When an isolated O adatom on the bare InAs(110) surface is calculated with transition-state theory on HSE06//r2SCAN+rVV10 with r2SCAN+rVV10's prefactor (remark: the same calculation in r2SCAN+rVV10 missed its lab check on barriers; the saddle lies beneath the surface), the Γ_hop per path in the second easiest direction at 25 °C is 5e-23 s⁻¹, the Γ_hop per path in the second easiest direction at 100 °C is 5.9e-16 s⁻¹, the Γ_hop per path in the second easiest direction at 250 °C is 6.8e-08 s⁻¹ and the Γ_hop per path in the second easiest direction at 400 °C is 0.0020 s⁻¹.